Calculated properties

| Formula | Space group | Theory | Result |
|---|---|---|---|
| Ba2IrCuGa6 | R-3m | r²SCAN | V_zz(Ba) -10.8 ×10²¹ V/m²; (V_xx − V_yy)/V_zz at the Ba site 0.00; magnitude of C_Q(Ba) 61.7 MHz; maximum barium nuclear quadrupole resonance (NQR) frequency 30.9 MHz; V_zz(Cu) 1.87 ×10²¹ V/m²; (V_xx − V_yy)/V_zz at the Cu site 0.00 |
| Cu2Sb-type manganese aluminum germanide | P4/nmm, No. 129 | r²SCAN | real relative permittivity (n² − k²) at 633 nm 4.8; absorptive part ε_2 of the complex permittivity for 633 nm light 17 |